Computed values

- FeCuAs2O6 in R3: hybrid DFT (HSE06) (remark: doubtful) largest spin moment on one atom 3.908 μB
- BaCu$_{2}$O$_{3}$ in No. 65, -1% biaxial strain in the (001) plane: vdW-DF-C09 density of states within about 0.2 eV of the Fermi level 0.293 states/eV per atom
- cubic silver orthophosphate, +2.25% biaxial strain in the (001) plane, other dimensions held: DFT (r2SCAN) onset of strong absorption (10 per μm) 4.004 eV, reflectance at 589 nm 12.63 %, refractive index at 589 nm 2.099, extinction coefficient at 589 nm 0.068, refractive index at 193 nm 1.946, extinction coefficient at 193 nm 1.058; vs measured: unstrained Ag3PO4 (cubic H2_1, P-43n): refractive index = 1.975 (at 589 nm)
- RuNi$_{5}$ in No. 38: DFT (r2SCAN) density of states within about 0.2 eV of the Fermi level 1.231 states/eV per atom, spin polarisation near the Fermi level -57.89 %, largest spin moment on one atom 1.084 μB
- Rb$_{2}$Cd$_{2}$SbBi in No. 99, on the lattice of Rb2Cd2AsBi: DFT (r2SCAN) elastic constant C33 46.70 GPa, elastic constant C44 6.07 GPa, Poisson's ratio (Hill average) 0.332, longitudinal speed of sound in a polycrystal 2.788 km/s, transverse speed of sound in a polycrystal 1.399 km/s, elastic Debye temperature 145.8 K
- ordered In$_{0.5}$Ga$_{2.5}$BP$_{4}$ in No. 160: PET-OMat-S (machine-learned potential) volume 19.1 Å³/atom
- Co$_{4}$Pt$_{5}$Cu in No. 123: hybrid DFT (HSE06) density of states within about 0.2 eV of the Fermi level 0.387 states/eV per atom, spin polarisation near the Fermi level -41.54 %, largest spin moment on one atom 2.375 μB
- ScHfRuIn in No. 99: PET-MAD-S 1.6 (machine-learned potential) (remark: doubtful: it relaxed to a cell whose proportions differ from the given one's by over 8%) elastic constant C44 47.37 GPa, Poisson's ratio (Hill average) 0.259, longitudinal speed of sound in a polycrystal 4.199 km/s, transverse speed of sound in a polycrystal 2.395 km/s, elastic Debye temperature 292.7 K
- CoPdAs in No. 62: DFT-PBEsol volume 13.2 Å³/atom
- HfMn$_{2}$Ga$_{5}$ in No. 139, spins alternating (101) planes: DFT-PBEsol net moment 0.00 μB/atom
- CoNiAgSb4 in C2/m, +0.5% biaxial strain in the (010) plane: DFT (r2SCAN) density of states within about 0.4 eV of the Fermi level 0.515 states/eV per atom
- ordered Nb$_{0.375}$Ta$_{0.625}$ in No. 123: DFT-PBEsol calculated band gap 0.00 eV
- NbW$_{2}$S$_{8}$ in No. 164: vdW-DF2 (remark: doubtful: it relaxed to a cell whose proportions differ from the given one's by over 8%) energy of formation -0.72 eV/atom
- Ti$_{4}$FeCo$_{3}$ in No. 139, I4/mmm order with 50% unlike pairs: BEEF-vdW net moment 0.32 μB/atom
- Li2TiCl6 in P-31m: PET-OMAD-S+D3(BJ) (machine-learned potential) lowest optical phonon at the zone centre (negative if imaginary) 90.73 cm⁻¹
- C$_{12}$H$_{20}$CoN$_{2}$O$_{12}$ in No. 12: optB88-vdW largest spin moment on one atom 2.661 μB
- Nb$_{6}$CuAsP in No. 174, +1.2% biaxial strain in the (0001) plane: PET-MAD-S 1.6 (machine-learned potential) energy relative to the unstrained cell 4.752 meV/atom, mean in-plane stress, positive in tension 3.673 GPa
- CuS$_{2}$C$_{2}$O$_{6}$F$_{6}$ in No. 2, -1.5% uniaxial strain along [010]: PBE0 largest spin moment on one atom 0.789 μB
- Y$_{2}$FeAl$_{4}$Ge$_{2}$ in No. 139: DFT-PBEsol energy of formation -0.64 eV/atom
- SrPd$_{2}$Si$_{2}$ in No. 129: DFT-PBEsol volume 18.1 Å³/atom
- AlB2As3 in P63mc: r²SCAN+D4 volume 16.4 Å³/atom
- CuPtPd$_{4}$Au$_{2}$ in No. 139: r²SCAN+rVV10 density of states within about 0.2 eV of the Fermi level 0.899 states/eV per atom
- Ni$_{7}$Cu$_{2}$ in No. 162: MEAM (force field) volume 11.1 Å³/atom
- InGeBi in No. 8: DFT (r2SCAN) (remark: without LO-TO splitting) top optical phonon 167 cm-1